Computed values

With LDA, we obtain for TaNi (space group P4/mmm, no. 123) a softest optical mode frequency at q = 0 (negative if unstable) of 177.2 cm⁻¹.